Calculated properties

LN-type ZnSnO3, C_O center, 1/24 substitution by HSE06 hybrid DFT → unit-cell parameter a 5.280 Å, c-axis lattice parameter 14.12 Å, mean distance between the dopant and its 4 nearest neighbours 2.203 Å, change in cell volume per atom 1.190 %
Co3Ni (Pm-3m), (111) surface, 8.0 Å film by DFT-LDA → vacuum work function 5.15 eV
chalcopyrite AgAlS2, neutral V_Al center, 40-site supercell by r2SCAN meta-GGA → average outward relaxation of the first-neighbor shell around the defect -0.065 Å, largest atomic shift in the host crystal 0.205 Å
IrAl3 (Cmcm) by vdW-DF2 → DOS near EF (about ±0.2 eV) 0.218 states/eV per atom
Ti2CO (I41/amd), Si substituting for C, 1 in 8 by OFR2 (remark: doubtful: it includes the strain energy of another functional's geometry) → substitution energy E_sub 4.32 eV
cubic IrSbTe(001) (P2_13), film 9.6 angstroms in thickness by DFT-LDA → surface energy γ 1.40 J m-2
tetragonal Pt4Au5(110) (I4/mmm), film 12.1 angstroms in thickness by r2SCAN meta-GGA → calculated band gap 0.00 eV
VTe2H (R3m), sheet, 3 layers by DFT-LDA → mh* (harmonic average over directions) 0.304 m0
CaAuAs (P-6m2), (11-20) surface, 19.5 Å film by BEEF-vdW → vacuum work function 4.08 eV
hexagonal Zr4RuAlC2 (P-6m2) by r2SCAN meta-GGA → cell volume per atom 16.5 Å3/atom
monoclinic Ge2SnF8 (C2/m) by optB88-vdW → mh* (harmonic average over directions) 2.087 m0
Cd2HgS2Se (Cmc21), (100) surface, 6.3 Å film by DFT-LDA (remark: doubtful: it includes the strain energy of another functional's geometry) → surface energy γ 0.48 J m-2